Y2CuP2O (C2/m)
functional: r2SCAN meta-GGA
√⟨u²⟩ per Cartesian component for Y at 0 K: 0.037 Å
√⟨u²⟩ per Cartesian component for Cu at 0 K: 0.049 Å
√⟨u²⟩ per Cartesian component for P at 0 K: 0.049 Å
√⟨u²⟩ per Cartesian component for O at 0 K: 0.055 Å

LiBaP (P63/mmc), holes
functional: HSE06 + spin-orbit coupling
thermopower S with 1e+18 carriers/cm³ at 900 K: 654 uV/K
thermopower S with 1e+19 carriers/cm³ at 900 K: 457 uV/K
thermopower S with 1e+20 carriers/cm³ at 900 K: 269 uV/K
thermopower S with 1e+21 carriers/cm³ at 900 K: 126 uV/K

CuGaTeS (Cc)
functional: r2SCAN + spin-orbit coupling
remark: The undoped crystal's own electrons and holes change the coefficient by 10 μV/K or more up to 10¹⁸ per cm³ at 900 K, and the second set's often at heavier doping and lower temperature too. Those values hang on the gap, and on giving electrons and holes the same relaxation time. r2SCAN usually makes a gap too narrow. HSE06 gives these bands a gap of 1.55 eV
intrinsic conductivity per unit relaxation time (σ/τ) at T = 600 K: 0.00053 ×10¹⁸ per Ω m s
intrinsic conductivity per unit relaxation time (σ/τ) at T = 900 K: 0.019 ×10¹⁸ per Ω m s

monoclinic BiAlSe (#11), calculated at 600 K
functional: r2SCAN+rVV10
heat-carrier mean free path (median): 11 nm
median v$_{g}$ of heat-carrying phonons: 1.5 km s⁻¹
median phonon lifetime (heat-carrying modes): 9.6 ps